## Mg₄K₂Cs₂SbAs₃ (I4mm)
DFT (r2SCAN) results
atomic volume: 30.9 Å³/atom

## ZnPtBa (P6₃/mmc), +1% uniaxial strain along [11-20]
PET-OMat-S (machine-learned potential) results
atomic volume: 27.0 Å³/atom

## SnRbSb (R3m)
DFT (r2SCAN) results
average electron effective mass: 0.09 m0

## PtCoMoTa (Pmmm)
DFT-PBEsol results
compression modulus: 274 GPa

## HgCd₂Te₃ (Cmc2₁)
optB86b-vdW results
remark: doubtful: the gap is so narrow that the bands may be crossed or inverted
calculated energy band gap: 0.11 eV

## AgPt (Pmmn)
DFT-PBEsol results
atomic volume: 15.8 Å³/atom

## AgPd₂Mg (Fm3̄m)
r2SCAN+D3(BJ)-ATM results
atomic volume: 15.7 Å³/atom

## SnCd₄S₄Te (R3m)
PET-OMat-S (machine-learned potential) results
G_VRH: 22.65 GPa
VRH Young's modulus: 60.12 GPa
elastic modulus C11: 85.31 GPa
elastic modulus C12: 45.28 GPa
elastic modulus C13: 42.49 GPa
elastic modulus C33: 90.45 GPa